Computed values

| crystal | case | method | force pulling the SiO back (at 224.56 fs) [eV/Å] |
|---|---|---|---|
| H-capped Si0.5Ge0.5(100)-(2×1) surface (one H per dimer atom) to which 13.1 O per nm² have been added | recoil ejection of SiO from the surface, 22.4 eV outward recoil normal to the surface applied to all of SiO including shared ligands, one trajectory, 3 Si-O and 1 O-Si bonds to the surface, Si 4.83 Å below the highest atom, A = 1.22 nm², T = 0 K | r2SCAN molecular dynamics | 0.03 |